We ran ωB97M-V//PBE0-D3(BJ) on the gas-phase reaction Al(CH3)ClF → Al(CH3)Cl + F (remark: not checked against measurements) and found that its reaction enthalpy at 298 K is 659.0 kJ/mol.
We ran PBEsol ΔSCF on r2SCAN+rVV10 geometries on a Hf atom (in Cl3Hf; bonded to 3 Cl, and to 4 Mo of the surface) of the adsorbed product of the step HfCl4 → HfCl3* + Cl* on bare Mo(110) (coverage 0.89 per nm²) (remark: not checked against measurements; the product may have lower forms; less sure for a transition metal in a compound) and found that its core-level Hf 4f7/2 binding-energy shift (relative to Hf bonded to 4 Cl in gaseous HfCl4, after adding the adsorbate-free surface's work function) is -3.84 eV.